Simulation summary

Compound	System	Functional	Remark	log10(R_W(110)/R_SiO$_2$) for uptake at 150 °C	log10(R_W(110)/R_SiO$_2$) for uptake at 250 °C
pair of bare W(110) and, as its reference, amorphous SiO$_2$ with 4.1 OH/nm²	initial uptake of (cyclopentadienyl)tris(dimethylamido)hafnium after the inhibitor (dimethylamino)trimethylsilane (100 Pa; a full layer wherever it stays), precursor at 10 Pa	transition-state theory on optB88-vdW//r2SCAN+rVV10 (no better than guessing on published processes)	r2SCAN+rVV10 missed its lab check on sticking probabilities; first steps on ideal surfaces, not a film's selectivity; one patch of a glass that a learned potential made; the slab has a lower form; this approach missed its lab check on selectivity; uptake on SiO2 is rough; uptake on W(110) is rough	11.8	9.1